{"compound": "amorphous Ga-Zn oxide (Ga:Zn = 5:1)", "system": "O atom (bonded to 2 Ga and 1 Zn at 1.82 to 2.00 Å), defect-free, quenched sample 6", "method": "DFT (r2SCAN)", "remark": "such values missed their lab check; a learned potential made the glass", "quadrupole coupling C_Q of ¹⁷O [MHz]": 5.77, "field-gradient asymmetry η": 0.36}
{"compound": "2H-MoS2", "space_group": "P6_3/mmc", "system": "H–Se defect pair (H_{i}–Se_{S}), 2H polytype, at the measured lattice, charge +1, C3v symmetry, local vibrational mode: the highest of 2, mainly a stretch of S-H", "method": "DFT (r2SCAN)", "share of the mode's kinetic energy (on the defect's H)": 0.97, "share of the mode's kinetic energy (on an S 1.36 Å from the defect's H)": 0.03, "angle of the motion from the c axis (for the defect's H) [degrees]": 0}
{"compound": "sinoite (Si2N2O)", "system": "O–Al defect pair (O_{N}–Al_{Si}), charge -1, spin 1/2, about C1 symmetry, nucleus: O with 1 Si at 1.59 Å and 1 Al at 1.74 Å, part of the defect, 2.73 Å from the atom with the most spin", "method": "hybrid DFT (HSE06)", "remark": "this charge is never the stable one", "principal ¹⁷O hyperfine value (smallest in size) [MHz]": 0.00, "principal ¹⁷O hyperfine value (middle in size) [MHz]": 0.49, "principal ¹⁷O hyperfine value (largest in size) [MHz]": 0.53, "core-polarization part of the isotropic ¹⁷O hyperfine coupling [MHz]": -0.03}
{"compound": "reaction Ir(CH2CHCHCH2)(Cp)* → Ir(CH2CHCHCH2)* + (Cp)* on Ir(100)", "method": "harmonic transition-state theory on RPBE//rev-vdW-DF2", "remark": "no saddle was found on the path; the reactant is unbound in this method, so this means little", "log10 of the forward rate constant in s⁻¹ (200 °C)": 10.4, "log10 of the forward rate constant in s⁻¹ (300 °C)": 10.9, "log10 of the forward rate constant in s⁻¹ (400 °C)": 11.2}
{"compound": "InP", "space_group": "F-43m", "system": "primary P recoil, PKA bonded to 4 In, 144-atom supercell, T = 0 K, recoil about 3° off [-1-1-1] and 3° from the direction to a bonded neighbor, impact parameter 0.1 Å with the In atom 2.5 Å ahead, single trajectory at a PKA energy of 17.2 eV", "method": "r²SCAN molecular dynamics", "remark": "may be off, as a trajectory didn't conserve energy well", "potential energy over the perfect crystal's (at 39.32 fs) [eV]": 2.90, "potential energy over the perfect crystal's (at 57.67 fs) [eV]": 4.79, "potential energy over the perfect crystal's (at 87.47 fs) [eV]": 11.58, "potential energy over the perfect crystal's (at 132.72 fs) [eV]": 12.56, "potential energy over the perfect crystal's (at 195.33 fs) [eV]": 13.61, "potential energy over the perfect crystal's (at 289.25 fs) [eV]": 13.12}
{"compound": "Si(111) covered with hydrogen except at the reacting site", "system": "band of the umbrella of BH3 bonded to Si (one mode per cell) at the reacting site after the step B2H6(g) → BH3* + BH3(g) (at two neighbouring top atoms (bare Si and bare Si)), simulation cell of 1.2 nm²", "method": "rev-vdW-DF2", "remark": "the product may have lower forms", "harmonic wavenumber [cm-1]": 912}
{"compound": "aqueous cleavage of the Si-Si bond of Si(NH2)3-SiH3 (a cluster model of silicon-rich nitride) by water", "system": "3 additional explicit water molecules, pure water, associative mechanism", "method": "DLPNO-CCSD(T)/CBS//B3LYP-D4 plus ωB97M-V/SMD solvation", "remark": "this method missed its lab check", "Gibbs energy of the reactant complex relative to the separated reactants (25 °C) [kJ/mol]": 14.8, "Gibbs energy of the first transition state relative to the separated reactants (Si-O forms and H transfer, 25 °C) [kJ/mol]": 81.9, "Gibbs energy of the first intermediate relative to the separated reactants (adduct, 25 °C) [kJ/mol]": -3.0, "Gibbs energy of the second transition state relative to the separated reactants (Si-Si breaks, 25 °C) [kJ/mol]": 55.1, "Gibbs energy of the second intermediate relative to the separated reactants (with the bond broken and a new group on the center, 25 °C) [kJ/mol]": 29.9, "Gibbs energy of the third transition state relative to the separated reactants (H transfer, 25 °C) [kJ/mol]": 39.4}
{"compound": "amorphous phase of In-Ga-Zn-O with 1:3:6 cation stoichiometry", "system": "O atom (bonded to 2 In and 1 Ga; 3.69 Å from the defect) at two interstitial H from a split H2 (charge 0; as one H on metal and a hydroxyl; the metals nearest to either H are Zn at 1.7 Å, Zn at 1.8 Å, Ga at 2.3 Å, Zn at 2.5 Å and In at 2.7 Å)", "method": "LAK on r²SCAN geometries", "remark": "such values missed their lab check; a learned potential made the glass", "quadrupole coupling C_Q of ¹⁷O [MHz]": 2.31}
{"compound": "β-Si3N4(0001) surface with 6.0 NH2/nm² and 6.0 NH/nm²", "system": "reaction Ta-N-H* + AlMe3 → Ta-N-AlMe2* + CH4 (next cycle's ligand exchange; following N-H* + TaCl5 → N-TaCl4* + HCl and then N-TaCl4* + NH3 → N-TaCl3(NH2)* + HCl and then N-TaCl3(NH2)* + NH3 → N-TaCl2(NH2)2* + HCl and then N-TaCl2(NH2)2* + NH3 → N-TaCl(NH2)3* + HCl and then N-TaCl(NH2)3* + NH3 → N-Ta(NH2)4* + HCl; the grafted Ta is bonded to one NH of the surface), simulation cell of area 1.50 nm²", "method": "HSE06-D3(BJ)//r²SCAN+rVV10 with a ωB97M-V cluster correction", "remark": "not checked against measurements", "adsorption energy before reaction (negative if bound) [eV]": -1.74, "reaction energy (from the separated reactants to the separated products) [eV]": -2.30, "reaction energy (from the separated reactants to the adsorbed products, before desorption) [eV]": -2.40, "desorption energy of the gaseous product [eV]": 0.10}
{"compound": "amorphous MgSiO3", "system": "reaction Mg-O + HCl → Mg-Cl + H-O of one molecule with one Mg-O bond, at one 1.91 Å bond picked for a low transition state, with the attacked Mg bonded to 5 O, and the leaving O to 1 Si and 2 Mg at angles of 88° and 170° to the bond, in the product", "method": "r²SCAN+rVV10", "remark": "a learned potential made the glass; other bonds change too; the molecule falls apart with no barrier; the attacked bond doesn't fully break", "distance from the attacked Mg to the leaving O [Å]": 2.13, "distance from the attacked Mg to the molecule's Cl [Å]": 2.45, "distance from the molecule's Cl to the transferred H [Å]": 2.86, "distance from the leaving O to the transferred H [Å]": 0.99}
{"compound": "reaction Ti(NH3)CpCl2* → Ti(NH3)CpCl* + Cl* on N/Ti-terminated TiN(100)", "method": "RPBE//rev-vdW-DF2", "activation barrier from the adsorbed reactant [eV]": 0.14}
{"compound": "alpha-Al2O3", "system": "vacancy–Hf defect pair (V_{Al}–Hf_{Al}), charge -2, atom: O with 3 Al at 1.75 to 1.84 Å, 2.1 Å from the defect", "method": "DFT (r2SCAN)", "Bader charge of O (ground state) [e]": -1.64, "change in the Bader charge of O (from the perfect crystal) [e]": 0.03}
{"compound": "amorphous In-Ga-Zn oxide (In:Ga:Zn = 1:1:2)", "system": "O atom (bonded to 2 Ga and 1 Zn; 2.77 Å from the defect) at an O vacancy (charge 0; the missing O was bonded to 2 Ga and 1 Zn; nearest metals Ga at 1.5 Å, Ga at 1.7 Å, Zn at 2.0 Å, Zn at 3.5 Å and Ga at 3.6 Å)", "method": "LAK on r²SCAN geometries", "remark": "such values missed their lab check; a learned potential made the glass", "quadrupole coupling C_Q of ¹⁷O [MHz]": 4.55}
{"compound": "clean MgO(100) surface", "system": "one impact of a neutral 25 eV Ar atom, normally incident, impact parameters 1.09 Å (O, at the top) and 1.11 Å (Mg, at the top), 0 K, depth zero at the highest host atom, positive inward, negative outward", "method": "r²SCAN molecular dynamics", "remark": "the total energy wasn't well conserved; one trajectory, not a mean", "gain in potential energy (at 230.8 fs) [eV]": 7.21}
{"compound": "(100) facet of HfF4", "system": "reaction Hf(SCH3)3* + F* + CH3SH(g) → Hf(SCH3)4* + HF(g) at a top Hf atom (originally bonded to 6 F), cell area 1.52 nm²", "method": "HSE06-D3(BJ)//r²SCAN+rVV10", "remark": "not checked against measurements; a state may be metastable", "reaction energy of the ligand's uptake [eV]": 0.95}
{"compound": "gas-phase dissociative ionization e⁻ + V(vinyl)4 → V(vinyl)3⁺ (rearranged) + C2H3 + 2 e⁻", "method": "r²SCAN-D4//ωB97X-D3(BJ)", "remark": "not checked against measurements", "thermochemical threshold energy at 0 K [eV]": 8.51}
{"compound": "nitrogen substituting for oxygen near the interface of amorphous HfO2 on amorphous In3GaZn2O8", "system": "interface 1, depth 2.6 Å into a-In3GaZn2O8, CN(In) = 3, CN(Zn) = 1", "method": "HISS", "remark": "one site in one model; a metastable level in HSE06; the same calculation in HSE06 missed its lab check", "transition level above valence band of amorphous In3GaZn2O8 (0/-1) [eV]": 1.83}
{"compound": "ZrSi2", "space_group": "Cmcm", "system": "migration of the Na interstitial, lattice parameters ordered b > a > c", "method": "DFT (r2SCAN)", "remark": "not checked against measurements", "migration barrier (along [001]) [eV]": 1.10, "migration barrier (within the (010) plane) [eV]": 1.12, "upper bound on the migration barrier (in all three dimensions) [eV]": 3.49, "solution energy at the highest saddle (against bulk Na) [eV]": 5.37}
{"compound": "the aqueous conversion of [Ba(C4H4O6)(H2O)6] (distorted tricapped trigonal prismatic, singlet, ligand bound by 2 alcohol OH and 1 carboxyl O, protonated at coordinated alcohol O ×2) to [Ba(C4H4O6)(H2O)7] (bicapped square antiprismatic, singlet, ligand bound by 2 alcohol OH and 1 carboxyl O, protonated at coordinated alcohol O ×2)", "system": "balanced by liquid water; ligand, in any protonation state: L-tartrate", "method": "r²SCAN-D4/SMD//B3LYP-D4 with no outer waters", "remark": "not checked against measurements", "standard Gibbs energy change at 25 °C [kJ/mol]": 16.4}
{"compound": "a single Ni adatom at a close-packed step of Pt(100)", "method": "transition-state theory on RPBE with r²SCAN+rVV10's prefactor", "remark": "the same calculation in r2SCAN+rVV10 missed its lab check on barriers; the prefactor is assumed, and may be tenfold off", "rate per path of descending the step by exchange (25 °C) [s⁻¹]": 0.064, "rate per path of descending the step by exchange (100 °C) [s⁻¹]": 38, "rate per path of descending the step by exchange (250 °C) [s⁻¹]": 55000, "rate per path of descending the step by exchange (400 °C) [s⁻¹]": 3.1e+06}
{"compound": "a shorted capacitor of polar (Pca21) Hf0.5Zr0.5O2 (111) between Pt(111) electrodes", "system": "6 cation planes thick, ordered alloy, fcc Pt strained to fit the film, abrupt single-domain model, polarization counted from cubic fluorite, with Nb in place of all the outermost cations and 1/2 O added for each outermost cation at its top interface, polarized away from the top interface", "method": "TASK on r²SCAN+rVV10 geometries", "remark": "the same calculation in HSE06 missed its lab check; an electrode reconstructed", "electron barrier (interface that the polarization points away from) [eV]": 2.29, "electron barrier (interface that the polarization points toward) [eV]": 2.86, "hole barrier (interface that the polarization points away from) [eV]": 2.99, "hole barrier (interface that the polarization points toward) [eV]": 2.43}
{"compound": "In interstitial in a-W64B20N16", "system": "atom relaxed after insertion at the largest voids, unweighted mean over sites", "method": "DFT (r2SCAN)", "remark": "not checked against measurements; a learned potential made the glass", "solution energy (against bulk In) [eV]": 2.26}
{"compound": "gaseous Pd(OH)(hfac)", "system": "name: (hexafluoroacetylacetonato)(hydroxo)palladium", "method": "binary-encounter-Bethe (BEB) theory on G0W0 levels//ωB97X-D3(BJ)", "remark": "not checked against measurements", "total electron-impact ionization cross section at 70 eV [Å²]": 24.5, "total electron-impact ionization cross section at 100 eV [Å²]": 25.7, "total electron-impact ionization cross section at 200 eV [Å²]": 22.8, "total electron-impact ionization cross section at 500 eV [Å²]": 14.7, "total electron-impact ionization cross section at 1000 eV [Å²]": 9.30}
{"compound": "cubic ZnS:I (F-43m) with I_S on 1.56% of S sites, 4.0×10²⁰ cm⁻³", "system": "regularly spaced neutral dopants, constrained to the pristine r2SCAN cell, no SO coupling", "method": "DFT (r2SCAN)", "remark": "not checked against measurements", "dopant scattering potential for electrons (rms matrix element times cell volume, between states 0.51 Å⁻¹ apart and 0.81 eV from the band edge) [eV Å³]": 48}
{"compound": "HfZrO4", "space_group": "Pc", "system": "La on Hf's site next to Ti on Hf's site, polar orthorhombic phase, Hf and Zr in alternate (001) planes, charge 0, spin 1/2, about C1 symmetry, nucleus: Zr with 7 O at 2.03 to 2.29 Å, 2.26 Å from the atom with the most spin", "method": "DD-PBE0 on HSE06 geometries", "remark": "hardly checked against measurements for such a metal; a lower, rearranged state exists; the isotropic part lacks core polarization", "axial ⁹¹Zr hyperfine coupling b (A∥ = a + 2b) [MHz]": -0.41}
{"compound": "ordered In0.5Ga0.5As", "system": "primary In recoil, CuAu-ordered ZB, knock-on atom with 4 As neighbours, 144-atom box at 0 K, near-[111] recoil (≈3° off), 2° off the nearest bond, undeflected path passing 0.1 Å from the As atom 2.6 Å ahead, single 10.9 eV recoil run", "method": "r²SCAN molecular dynamics", "time of the highest potential energy [fs]": 242.1, "distance of the struck atom from its site (at the highest potential energy) [Å]": 1.66, "closest As-As approach in the cell [Å]": 2.29, "closest As-Ga approach in the cell [Å]": 2.33, "closest As-In approach in the cell [Å]": 1.92, "closest Ga-Ga approach in the cell [Å]": 3.63}
{"compound": "Si(111) with an overlayer of Si3N4", "system": "N atom (bonded to 3 Si at 1.72 to 1.84 Å; 5.0 Å from the defect's centre; 2.9 Å into the amorphous Si3N4 from the other interface) at an N vacancy (charge +1; 4.2 Å into the amorphous Si3N4 from the interface) in a stack", "method": "r²SCAN ΔSCF on HSE06 geometries", "remark": "atoms' shifts narrowly missed their lab check; one small model of the interface; atoms move off their sites", "core-level N 1s binding-energy shift (relative to the same atom without the defect) [eV]": 3.58}
{"compound": "amorphous phase of In-Ga-Zn-O with 10:1:1 cation stoichiometry", "system": "O atom (bonded to 2 In and 1 Ga; 3.17 Å from the defect) at interstitial H (charge -1; as a hydroxyl; nearest metals In at 2.4 Å, In at 2.7 Å, In at 2.8 Å, Ga at 2.9 Å and In at 3.4 Å)", "method": "DFT (r2SCAN)", "remark": "not checked against measurements; a learned potential made the glass; the structure isn't a minimum in HSE06; it may ionize in a larger cell; metals trap two of the electrons, and in HSE06 such forms are almost never as stable as charge +1; includes a lasting rearrangement of the glass; without the cell's charged background, about 0.2 eV higher per unit of positive charge; with the core hole its sign may differ", "initial-state O 1s binding-energy shift (relative to its element's mean in the defect-free film) [eV]": 0.23, "initial-state O 1s binding-energy shift (relative to the same atom without the defect) [eV]": -0.16}
{"compound": "wurtzite GaN", "system": "H–Sn defect pair (H_{i}–Sn_{Ga}), total magnetic moment 0 μB for q = +2 and 1 μB for q = +1, metastable configuration at q = +2", "method": "hybrid DFT (HSE06)", "remark": "one charge is never the lowest (negative U); the pair isn't bound at some charges; one vibration describes it poorly; such values missed their lab check", "Huang Rhys factor (charge +2, from the geometry of charge +1)": 32, "effective phonon energy (charge +2, along the +2/+1 configuration coordinate) [meV]": 41, "effective phonon energy (charge +1, along the +2/+1 configuration coordinate) [meV]": 48, "emission width at 0 K (hole capture at charge +1) [eV]": 0.37}
{"compound": "gas-phase ion-pair formation e⁻ + AlH2(NMe2) → AlH2⁻ + NMe2⁺ (rearranged) + e⁻", "method": "PBE0-D3(BJ)//ωB97X-D3(BJ)", "remark": "not checked against measurements", "thermochemical threshold energy at 0 K [eV]": 8.74}
{"compound": "near-interface Si dangling bond with three O back-bonds at SiO2/Si(001)", "system": "3.1 Å into the amorphous SiO2 from interface 1, total charge 0, reaction: Si-H + H2O → Si-OH + H2", "method": "r²SCAN + transition-state theory with a kT/h prefactor", "remark": "one path at one site in one model; not checked against measurements", "log10 of the zero-point-corrected forward rate per second (at 125 °C)": -6.8, "log10 of the zero-point-corrected forward rate per second (at 400 °C)": 1.5, "log10 of the zero-point-corrected reverse rate per second (at 125 °C)": -18.5, "log10 of the zero-point-corrected reverse rate per second (at 400 °C)": -5.4}
{"compound": "elementary step I2* → 2 I* on Ti5Si3(0001) with mixed Si/Ti termination", "method": "RPBE//rev-vdW-DF2", "remark": "the program warned about an electronic state; no saddle was found on the path; a reactant or product has no intact minimum", "energy of the proposed path's top relative to the gas-phase reactant [eV]": -1.94}